First-principles data

r2SCAN with spin-orbit coupling predicts that BiAsSe2S (R3m, no. 160) has a band gap with spin-orbit coupling in r2SCAN of 0.17 eV.
r2SCAN with spin-orbit coupling gives platinum disulphide (Fd-3m, no. 227) a band gap with spin-orbit coupling in r2SCAN of 1.47 eV. As measured, PtS2 (P-3m1) has a band gap of 0.95 eV (layer-type structure).